Simulation summary

formula & symmetry & case & method & remark & result \\
\hline
AgRh3Sb4Sr2 & P-4m2, No. 115 & neutral Sr-site vacancy (V_Sr), supercell size: 30 atoms, reference: pure elements & DFT (PBEsol) & - & defect formation enthalpy ΔHf 3.72 eV \\
(10-10)-oriented AlGa2Sb3 surface & P6_3mc, No. 186 & 11.2 Å thick layer & PET-MAD-S 1.6 (machine-learned potential) & - & surface energy γ 0.52 J m⁻² \\
Ag6AlMg & P-6m2, No. 187 & neutral interstitial N (N_i), supercell size: 24 atoms, reference: pure elements & r2SCAN+rVV10 & doubtful: it includes the strain energy of another functional's geometry & defect formation enthalpy ΔHf 0.87 eV \\
Mn8TaZr3 & Cm, No. 8 & Fe incorporated on the Mn sublattice (Fe_Mn) (site 3 of 4), 1/24 substitution & DFT (r2SCAN) & doubtful & electronic density of states near the Fermi level (within about 0.4 eV) 0.800 states/eV per atom; spin polarization around the Fermi energy -5.92 %; total spin magnetic moment of the cell 35.04 μ_B; largest atomic spin magnetic moment 3.341 μ_B \\
TiRh2Al & I4/mmm & (100) surface, 6.2 Å film & HISS & - & theoretical band-gap energy 0.00 eV \\
Zn2As2O7 & P-1 & - & DFT (r2SCAN) & - & enthalpy of formation -1.50 eV/atom \\
Ga2MgN4Si & I-42m, No. 121 & Ge incorporated on the Ga sublattice (Ge_Ga), 1/10 substitution & MS0 & doubtful: it includes the strain energy of another functional's geometry & substitutional energy 2.69 eV \\
Na2SnI3Cl & Amm2 & - & PET-OMat-S (machine-learned potential) & - & transverse elastic wave velocity in the polycrystal 1.330 km s⁻¹; elastic Debye temperature θD 131.5 K \\
Al4CuNi3 & Im-3m, No. 229 & neutral interstitial O (O_i), 32-atom supercell & DFT-LDA & - & electronic density of states near the Fermi level (within about 0.4 eV) 0.320 states/eV per atom \\
CsRbLa2O4 & P-6m2 & Hf substituting for La, 1 in 8 & DFT (r2SCAN) & - & substitutional energy 1.29 eV \\
Cu2Ir7La3 & C2/m, No. 12 & neutral Cu on the La site (Cu_La) (20-fold site), 36-atom supercell & r2SCAN+SOC & - & electronic density of states near the Fermi level (within about 0.4 eV) 0.746 states/eV per atom \\
Si4Y3 & Cmcm, No. 63 & - & DFT (r2SCAN) & - & electronic density of states near the Fermi level (within about 0.4 eV) 0.333 states/eV per atom; G_VRH 58.69 GPa; VRH-averaged elastic modulus E 141.1 GPa; Hill-averaged Poisson ratio 0.202 \\
(100)-oriented BaBiLa surface & I4/mmm, No. 139 & 7.4 Å thick layer & r2SCAN+D4+SOC & doubtful: it includes the strain energy of another functional's geometry & surface energy γ 0.67 J m⁻² \\
(11-20)-oriented CuGaSr2 surface & R3m, No. 160 & 8.7 Å thick layer & HISS & - & electronic density of states near the Fermi level (within about 0.2 eV) 0.626 states/eV per atom \\
(11-20)-oriented Al3CoRhRu surface & P3m1, No. 156 & 8.3 Å thick layer & DFT (r2SCAN) & - & surface energy γ 2.47 J m⁻² \\
ordered Sn0.6Ge0.4S0.4Se1.6 & Cm, No. 8 & - & sX-LDA & - & theoretical band-gap energy 0.62 eV \\
CoSe2 & - & thin film exposing the (001) face, about 10 Å thick, with tellurium in place of the outermost selenium & DFT (PBEsol) & - & work function φ 4.92 eV \\
Nb2Au & Fmmm & - & DFT (r2SCAN) & - & electronic density of states near the Fermi level (within about 0.4 eV) 0.625 states/eV per atom; G_VRH 51.05 GPa; VRH-averaged elastic modulus E 140.1 GPa; Hill-averaged Poisson ratio 0.372; polycrystalline longitudinal elastic wave velocity vl 4.559 km s⁻¹; transverse elastic wave velocity in the polycrystal 2.059 km s⁻¹ \\
SrMgCu2Zn2 & P-3m1 & - & DFT (PBEsol) & - & atomic volume 19.0 Å³ per atom \\
MoPt2 & Cmcm, No. 63 & Pb incorporated on the Mo sublattice (Pb_Mo), 1/12 substitution & r2SCAN+SOC & doubtful: it includes the strain energy of another functional's geometry & substitutional energy 2.49 eV \\
IrCo4Cu3Al8 & Pmm2 & Pd substituting for Cu (next to 8 Al, 5 Cu and 1 Ir), 1 in 6 & DFT (PBEsol) & doubtful & total spin magnetic moment of the cell 0.936 μ_B \\
(010)-oriented Cd3S2Te surface & Fdd2, No. 43 & 19.2 Å thick layer & DFT (r2SCAN) & - & electron affinity χ 4.39 eV \\
Co5RuTa2 & Cmmm, No. 65 & Ag incorporated on the Ru sublattice (Ag_Ru), 1/4 substitution & AM05 & - & electronic density of states near the Fermi level (within about 0.4 eV) 1.128 states/eV per atom \\
As2BaMg2 & I4/mmm, No. 139 & neutral As-site vacancy (V_As), 45-atom supercell & r2SCAN+D3(BJ)-ATM & - & theoretical max. energy gap near EF 0.880 eV; theoretical HOMO-LUMO energy gap ΔEHL 0.000 eV \\